[DFT (r2SCAN)] CdZnSi2P4 in I-4: Cd phonon band center = 109 cm-1, Zn phonon band center = 143 cm-1, Si phonon band center = 353 cm-1, P phonon band center = 311 cm-1
[DFT (r2SCAN)] tetragonal Lu2Si2O7 in P4_32_12, #96: Lu phonon band center = 140 cm-1, Si phonon band center = 587 cm-1, O phonon band center = 500 cm-1
[r2SCAN+U+rVV10] monoclinic Co(BF4)2 in C2/c, #15: Co phonon band center = 197 cm-1, B phonon band center = 893 cm-1, F phonon band center = 373 cm-1
[DFT (r2SCAN)] rhombohedral Ba3WO6 in R-3, #148: Ba phonon band center = 105 cm-1, W phonon band center = 179 cm-1, O phonon band center = 380 cm-1
[DFT (r2SCAN)] gamma′-V2O5 in Pnma, #62: V phonon band center = 373 cm-1, O phonon band center = 429 cm-1
[DFT (r2SCAN)] cubic YHg in Pm-3m, #221: Y phonon band center = 114 cm-1, Hg phonon band center = 54 cm-1
[DFT (r2SCAN)] triclinic CuMg2(AsO4)2 in P-1, #2: Cu phonon band center = 208 cm-1, Mg phonon band center = 321 cm-1, As phonon band center = 332 cm-1, O phonon band center = 482 cm-1
[DFT (r2SCAN)] LiNbO3-type LiOsO3 in R3c: Li phonon band center = 371 cm-1, Os phonon band center = 192 cm-1, O phonon band center = 457 cm-1
[DFT (r2SCAN)] orthorhombic BaSn2O3 in Cmcm, #63: Ba phonon band center = 85 cm-1, Sn phonon band center = 143 cm-1, O phonon band center = 354 cm-1
[DFT (r2SCAN)] trigonal BaB12H12 in P31c, #159: Ba phonon band center = 83 cm-1, B phonon band center = 724 cm-1, H phonon band center = 1381 cm-1
[DFT (r2SCAN)] Ba2CaCu2HgO6 (Hg1212): Ba phonon band center = 108 cm-1, Ca phonon band center = 216 cm-1, Cu phonon band center = 223 cm-1, Hg phonon band center = 84 cm-1, O phonon band center = 352 cm-1
[r2SCAN+rVV10] trigonal RbMgScCl6 in P-31c, #163: Rb phonon band center = 71 cm-1, Mg phonon band center = 239 cm-1, Sc phonon band center = 231 cm-1, Cl phonon band center = 162 cm-1